Calculated properties

Compound, Symmetry, Case, Theory, Result
Cu₂Zr₇O₁₆, Fddd, -, r2SCAN, highest magnetic moment on any atom 0.63 μB; saturation magnetic polarisation Js 0.00 T; energy advantage of parallel spin alignment over the best alternative arrangement -2 meV per magnetic atom
BaNd₄Os₅Si₁₅ (101) surface, I4, -, r2SCAN, surface formation energy 1.49 J/m^2
BaPd₂Sn (011) surface, Pnma, -, r2SCAN, surface formation energy 0.74 J/m^2
FeRu₂OsGeSi₃, P2₁, -, r2SCAN, bulk elastic modulus 205 GPa
CuAg5, P-62m, (0001) surface, the study of adsorption in HSE06 (starting from r2SCAN's structures), H adsorption energy (HSE06) -0.01 eV; ΔE_ads(CO) at the HSE06 level -0.63 eV; HSE06 adsorption energy of H relative to that of CO 0.61 eV
AgAlO2, P63/mmc, -, r2SCAN, lightest principal electron mass 0.27 m0; largest principal value of the conduction-band effective mass tensor 1.06 m0; splitting between the lowest and next conduction bands at the conduction band minimum 1.69 eV; smallest splitting between the lowest and next conduction bands near the conduction band minimum 1.44 eV; energy of the lowest opposite-spin conduction state above the conduction band minimum 0.00 eV; effective hole mass mh* along the direction of smallest mass 2.60 m0
Ir₁₀Au₂₂Be₁₅, P2/m, compare: mixture, PBEsol, V_PBEsol 13.56 Å³ per atom; E_form at the PBEsol level -0.311 eV per atom
ScWOs (011) surface, Imma, -, r2SCAN, work function Φ 2.96 eV
Mg₂HfSn₂Se₈, P2₁, -, HSE06, calculated Eg^dir 1.65 eV
Na₈Ca (301) surface, I4/mmm, -, r2SCAN, surface formation energy 0.26 J/m^2
KC₂HO₂N₁₀·H₂O, P2₁/c, -, r2SCAN, bulk elastic modulus 18 GPa
Li₂BeGeS₄, Pmn2₁, -, HSEsol, magnetization M 0.00 μB per atom
Ruddlesden-Popper Sr₂ZrO₄, I4/mmm, -, HSE06, calculated Eg^dir 4.95 eV; calculated fundamental gap including spin–orbit effects 4.73 eV
pyrochlore Lu₂Mn₂O₇, -, -, r2SCAN, E_form -2.93 eV per atom
Mg₅Ta₄O₁₅, P1, -, r2SCAN, average volume per atom 11.0 Å³ per atom
WIr₂, Pnma, -, "r2SCAN, from the Fermi surface", mean free-carrier plasma frequency ωpl 2.85 eV